Calculated properties

We ran harmonic transition-state theory on RPBE//rev-vdW-DF2 on the elementary step CH3O* + * → CH3* + O* on Ir(211) and found that its log10(k_1/s⁻¹), forward step, T = 200 °C is -2.0, its log10(k_1/s⁻¹), forward step, T = 300 °C is 0.7, its log10(k_1/s⁻¹), forward step, T = 400 °C is 2.5 and its base-10 logarithm of the per-site reverse rate constant in s⁻¹ at 300 °C and unit coverages is -6.4.
We ran scalar-relativistic MP2 on the isolated neutral Ni–Hf diatomic system (energies in the center-of-mass system, collision at zero impact parameter, lowest state found) (remark: not checked against measurements; lacks spin-orbit coupling, which matters here; less sure, as one determinant describes the pair poorly; far from CCSD(T), as second order isn't enough) and found that its minimum interatomic separation R_min in a collision at 1 eV is 1.559 Å, its minimum interatomic separation R_min in a collision at 3 eV is 1.515 Å and its minimum interatomic separation R_min in a collision at 10 eV is 1.406 Å.
When orthorhombic La3Ni4Si4 in Immm, #71 (r²SCAN geometry, a < b < c setting) is calculated with r²SCAN + Boltzmann transport with a constant mean free path (remark: this method missed its lab check; a component's sign depends on the scattering that is assumed), the ordinary R_H (B ∥ a, B → 0, 295 K) is 1.16 ×10⁻¹⁰ m³/C, the ordinary R_H at 295 K (H ∥ b, low-field limit, negative if electron-like) is 3.19 ×10⁻¹⁰ m³/C, the ordinary weak-field Hall coefficient at 295 K with the field along the c axis (negative for electron-like carriers) is 0.179 ×10⁻¹⁰ m³/C and the directionally averaged low-field Hall coefficient R_0 at T = 295 K is 1.51 ×10⁻¹⁰ m³/C.
We ran transition-state theory on rev-vdW-DF2//r²SCAN+rVV10 on (3-aminopropyl)triethoxysilane adsorbed on a-HfO2 with a surface OH coverage of 6.7 per nm² (supercell area of 1.19 nm²) (remark: not checked against measurements; one patch of a glass that a learned potential made) and found that its Arrhenius E_des for intact molecular desorption at 250 °C is 1.65 eV, its log10(k_des/s⁻¹) for molecular desorption at 150 °C is 1.5, its log10(k_des/s⁻¹) for molecular desorption at 250 °C is 5.3, its log10(k_des/s⁻¹) for molecular desorption at 350 °C is 7.8 and its log10(k_des/s⁻¹) for molecular desorption at 450 °C is 9.6.
When low-density amorphous InGaZnO4 (mass density 4.75 g/cm³) containing an O_i defect (at a site where it rests at charge 0 as a peroxide ion, with O bonded to Ga at 1.94 Å, Zn at 2.21 Å, and O bonded to Ga at 2.05 Å, In at 2.21 Å) is calculated with HSE06 hybrid DFT (remark: a learned potential made the glass; not checked against measurements, and a related check on crystals missed; a single hole may be bound too weakly; one site in one model; includes a lasting rearrangement of the glass), the effective U parameter (correlation energy) is -0.25 eV.
We ran optB88-vdW//rev-vdW-DF2 on Ni(111) with adsorbed CH2CNC (remark: the same calculation in rev-vdW-DF2 missed its lab check) and found that its ΔE_f (vs. CH4(g), NH3(g), H2(g)) is 4.75 eV.
We ran HSE06 hybrid DFT on Cu on Zn's site next to N on O's site in wurtzite ZnO in P63mc (charge 0, spin 1, about C1 symmetry, nucleus: O with 3 Zn at 1.96 to 1.97 Å and 1 Cu at 2.02 Å, 2.02 Å from the atom with the most spin, mean of 2 alike) and found that its a_iso(¹⁷O) is -8.45 MHz, its ¹⁷O dipolar hyperfine coupling T (A∥ = a_iso + 2T) is -4.56 MHz, its ¹⁷O C_Q is -0.53 MHz, its asymmetry parameter of the electric-field-gradient (EFG) tensor is 0.45, its local spin population from Voronoi analysis is 0.050 electrons and its local s-channel spin population (PAW-sphere projection) is 0.002 electrons.
We ran DD-RSH-CAM on substitutional Ga on the Zr site (GaZr) in zircon (ZrSiO4) (remark: this method missed its lab check) and found that its charge-state transition level (+1/-1) referenced to the VBM is 2.00 eV and its charge-state transition level (+1/-1) under the CBM is 5.97 eV.
When a surface Ti atom (bonded to 5 N, and to As of the adsorbate; 0.1 Å below the adsorbate-free surface's top heavy atom) beside intact adsorbed AsH3 on bare TiN(100) (coverage 0.86 per nm²) is calculated with r²SCAN+rVV10, the Ti-N bond length (min) is 2.06 Å, the length of the longest titanium–nitrogen bond is 2.13 Å and the Ti–As(ads) bond length is 2.76 Å.
When Sn on Ga's site with added F near the interface of amorphous SiO2 on amorphous InGaZnO4 (model 2) (2.5 Å into the a-InGaZnO4 from interface 1) is calculated with HSE06 hybrid DFT (remark: one site in one model; one charge is only metastable; the glass itself may hold the carrier; includes a wider rearrangement of the stack; its depth differs with its charge; this method missed its lab check), the defect level (+2/+1) above E_V of a-InGaZnO4 is 2.94 eV.
We ran ωB97M-V/C-PCM//B3LYP-D4 on the aq. reaction producing SiH(NH2)(SiH3)2 + H2 from NH3 + SiH2(SiH3)2 (1 mol dm⁻³ in pure water, undissociated forms, no explicit solvent) (remark: checked against only a few measurements) and found that its reaction free energy at 25 °C is -7.8 kJ/mol.
When one impact of a neutral 8 eV He atom on pristine tungsten (100) surface (incident along the normal, on a line that passes 0.93 Å from W at the top and 1.44 Å from W 1.5 Å below the top, slab at 0 K, at the moment of the greatest force on the projectile) is calculated with r2SCAN meta-GGA (remark: not checked against measurements; one trajectory, not a mean), the E_pot relative to the resting slab plus the isolated projectile is 4.87 eV.
We ran r²SCAN+rVV10 on O-deficient orthorhombic Pca2_1 ZrO2 with uncompensated vacancies on 3.12% of the O sites ((111) epilayer, biaxial strain ε_∥ = 0%, cell contents Zr32O62) and found that its effective coordination number of zirconium is 6.5, its mean bond length around Zr is 2.144 Å, its effective coordination number of oxygen is 3.4 and its mean bond length around O is 2.142 Å.
When monoclinic gallia in C2/m, #12 (β-Ga2O3 prototype, lattice parameters b < c < a, monoclinic angle β = 104°, equal biaxial tensile strains in (010), σ_⊥ = 0) is calculated with HSE06 on r²SCAN geometries (remark: not checked against measurements; in r2SCAN an instability sets in before the peak), the ideal strength under biaxial loading estimated at the strain where the r2SCAN stress–strain curve peaks is 21.9 GPa.
When the polar Pca2₁ phase of ZrO2 with 6.25 cat.% La and compensating vacancies on 1.56% of O sites ((001) film with ε_xx = ε_yy = -2% in the film plane, one quasirandom Zr30La2O63 supercell, monodomain, index 1 for the long axis, index 3 for the polarization direction relative to fluorite) is calculated with DFT (PBEsol) (remark: not checked against measurements), the e31 is -0.74 C/m², the e32 is -1.95 C/m², the e15 is -0.05 C/m² and the e24 is 0.87 C/m².
When orthorhombic SrPtIn4 in Cmcm, #63 (crystal structure from r2SCAN, cell edges a, c, b in order of increasing length) is calculated with r²SCAN + Boltzmann transport with a constant relaxation time (remark: this method missed its lab check on Hall coefficients for a constant mean free path; a component's sign depends on the scattering that is assumed), the ordinary R_H (B ∥ a, B → 0, 295 K) is 1.07 ×10⁻¹⁰ m³/C, the ordinary R_H at 295 K (H ∥ b, low-field limit, negative if electron-like) is 0.258 ×10⁻¹⁰ m³/C, the ordinary weak-field Hall coefficient at 295 K with the field along the c axis (negative for electron-like carriers) is 2.40 ×10⁻¹⁰ m³/C and the directionally averaged low-field Hall coefficient R_0 at T = 295 K is 1.24 ×10⁻¹⁰ m³/C.
We ran HSE06 hybrid DFT on O migration by the vacancy mechanism in 4H-SiC in P63mc (path: the lowest for long-range travel within one plane, on C's site, paired with a vacancy of C, charge 0) (remark: a rival form or path lies close; not checked against measurements) and found that its lowest eigenvalue of the saddle-point elastic dipole tensor relative to the orientation-averaged ground state (positive for lattice expansion) is -13.5 eV, its middle principal value of the elastic dipole difference between the transition state and the orientational average of the ground state, positive for expansion is 6.4 eV and its max. principal value of the migration dipole tensor, transition state minus orientational average of the ground state (> 0 for expansion) is 17.3 eV.
When polar orthorhombic (Pca21) Hf0.5Zr0.5O2 with Ba on 6.25% of the cation sites and Ta on 12.5% of the cation sites (stress-free, one quasi-random Hf13Zr13Ta4Ba2O64 cell, single domain, axis 1 the long one and 3 along the polarization as counted from fluorite) is calculated with DFT (PBEsol) (remark: not checked against measurements), the elastic modulus C11 is 312 GPa, the elastic modulus C22 is 331 GPa, the elastic modulus C33 is 317 GPa, the elastic modulus C23 is 111 GPa, the elastic modulus C13 is 95 GPa and the elastic modulus C12 is 125 GPa.
When Hf(NEtMe)4 adsorbed on a free monolayer of MoS2 (0.72 intact molecules per nm²) is calculated with r²SCAN+rVV10, the Q_Bader(adsorbate), net is 0.04 e and the adsorbate-induced shift of the vacuum level is -0.26 eV.
When the gas-phase reaction NbCl4(OEt) → NbCl4 + OEt is calculated with ωB97M-V//PBE0-D3(BJ) (remark: not checked against measurements; unsure, as CCSD(T) disagrees), the reaction enthalpy for bond cleavage at 298 K is 305.3 kJ/mol, the free energy change ΔG for the reaction at 298 K, 1 bar is 249 kJ/mol, the free energy change ΔG for the reaction at 500 K, 1 bar is 210 kJ/mol and the free energy change ΔG for the reaction at 700 K, 1 bar is 171 kJ/mol.
We ran B2GP-PLYP-D3(BJ)//ωB97X-D3(BJ) on gaseous FeF2(CO)3⁺ (sextet, cation of: tricarbonyldifluoroiron) (remark: a ground state's spin is unsure) and found that its electronic energy gap (quartet minus sextet) is 0.17 eV.
We ran optB88-vdW//rev-vdW-DF2 on the elementary step Al(CH3)2ClF* + RuF4* → Ru(CH3)F4* + Al(CH3)ClF* on Al-terminated RuAl(100) (remark: this method puts whole depositions too far uphill) and found that its surface reaction energy ΔE, each adsorbate in its own cell is 0.25 eV.
When the elementary step CH2CCHC* + * → CHCCHC* + H* on Ru(10-11) is calculated with harmonic transition-state theory on r²SCAN+rVV10//rev-vdW-DF2 (remark: the same calculation in rev-vdW-DF2 missed its lab check on barriers), the log10(k_1/s⁻¹), forward step, T = 200 °C is 11.3, the log10(k_1/s⁻¹), forward step, T = 300 °C is 11.6, the log10(k_1/s⁻¹), forward step, T = 400 °C is 11.9 and the base-10 logarithm of the per-site reverse rate constant in s⁻¹ at 300 °C and unit coverages is 6.4.
When the reaction Si-O + NH3 → Si-NH2 + H-O of one molecule with one Si-O bond in MgSiO3 with an amorphous structure (at one 1.56 Å bond picked for a low transition state and for a low product, with the attacked Si bonded to 4 O, and the leaving O to 1 Si and 1 Mg at an angle of 135° to the bond, in the product) is calculated with r²SCAN+rVV10 (remark: a learned potential made the glass; other bonds change too; the attacked bond doesn't fully break), the separation between the Si under attack and the departing O is 1.68 Å, the internuclear distance r between the attacked silicon and the nitrogen of the attacking molecule is 1.89 Å, the separation between the incoming molecule's N and the transferred H is 3.41 Å and the distance between the leaving O and the transferred H is 0.99 Å.
We ran transition-state theory on ωB97M-V//PBE0-D3(BJ) on the gas-phase reaction Mg(iPr-amd)2 + NH3 → Mg(NH2)(iPr-amd) + HiPr-amd (iPr-amd: N,N'-diisopropylacetamidinato) (remark: not checked against measurements; the saddle lies below the separated products; the reactants first form a complex; the barrier from the reactants' complex may be much higher) and found that its log10 of the rate per molecule in s⁻¹ at a co-reactant partial pressure of 100 Pa and 200 °C is -2.6, its log10 of the rate per molecule in s⁻¹ at a co-reactant partial pressure of 100 Pa and 300 °C is -0.3 and its log10 of the rate per molecule in s⁻¹ at a co-reactant partial pressure of 100 Pa and 400 °C is 1.4.
We ran r²SCAN+rVV10 + spin-orbit coupling on As_S defect in a free-standing GaS monolayer (remark: such values missed their lab check) and found that its charge-state transition level (+1/0) referenced to the VBM is -0.09 eV, its charge-state transition level (+1/0) under the CBM is 2.89 eV, its defect level ε(+1/0) with respect to the vacuum level is -6.58 eV, its charge-state transition level (0/-1) referenced to the VBM is 1.06 eV, its charge-state transition level (0/-1) under the CBM is 1.74 eV and its defect level ε(0/-1) with respect to the vacuum level is -5.43 eV.
When scandium-doped tetragonal HfO2 (P42/nmc), 6.25% of cation sites, with O vacancies on 1.56% (compensating) plus 3.12% (uncompensated) of O sites (fully relaxed Hf30Sc2O61 supercell, one special quasi-random structure) is calculated with DFT (PBEsol) (remark: the same calculation in r2SCAN+rVV10 missed its lab check; the tetragonal cell is distorted, and is tetragonal only on average), the mean strain-clamped static permittivity, electronic plus ionic is 27.8, the lowest principal static dielectric constant at constant strain is 21.7, the ε_2^S (static, ε_1^S ≤ ε_2^S ≤ ε_3^S, principal values) is 27.9 and the largest eigenvalue of the static dielectric tensor at fixed strain is 33.9.
We ran LAK on r²SCAN geometries on R3m-phase InGaZnO4 doped on the In site at Sn/(Sn + In) = 25 at.% (3.1×10²¹ Sn atoms/cm³) (Ga and Zn ordered into separate layers, periodic impurities in the neutral charge state, lattice vectors from r2SCAN before doping, SOC off) (remark: not checked against measurements) and found that its dopant scattering strength for electrons 2.69 eV from the band edge at scattering vector 1.12 Å⁻¹, as rms matrix element times cell volume is 29 eV Å³.
When the polar Pca2₁ phase of Hf0.5Zr0.5O2 with 6.25 cat.% Lu and compensating vacancies on 1.56% of O sites ((001) film, +2% biaxial strain, one Hf15Zr15Lu2O63 SQS) is calculated with r²SCAN+rVV10 (remark: not checked against measurements), the a is 5.360 Å, the b lattice parameter is 5.152 Å and the c-axis lattice parameter is 5.027 Å.
We ran r2SCAN meta-GGA on W at the Σ9 (114)[1-10] symmetric tilt grain boundary in bcc Mo (substitutional at Mo site, 2.37 solute atoms/nm²) (remark: the solute's site lies off the boundary plane) and found that its d_min(W-Mo) is 2.69 Å, its net atomic charge of the W solute from Bader analysis is -0.13 e and its grain boundary expansion relative to the clean boundary, measured along the boundary normal is 0.01 Å.
We ran rev-vdW-DF2 on the elementary step CF3C(O)O* + * → CF3CO* + O* on Rh(211) (remark: this method missed its lab check) and found that its activation barrier relative to the adsorbed reactant is 1.26 eV.
We ran r²SCAN+rVV10 on the reaction Y-O + H2O → Y-OH + H-O of one molecule with one Y-O bond in Y2Si2O7 with an amorphous structure (one reaction site selected for a low transition state, bond length 2.39 Å, 8 O on the attacked Y, 1 Si and 2 Y on the leaving O, angles to that bond at O of 92° and 112°) (remark: this method missed its lab check on reaction energies; a learned potential made the glass; other bonds change too; the search is unsure in glasses with a metal; the molecule falls apart with no barrier) and found that its E(product) − E(empty glass) − E(free molecule) is -1.38 eV.